DFT results

We ran PBEsol on Hg<sub>2</sub>Cd<sub>2</sub>BeS<sub>5</sub> in P1 and found that its energy of mixing from BeCd4S5 and BeHg4S5 in the I-4 structure is 0.341 meV/atom.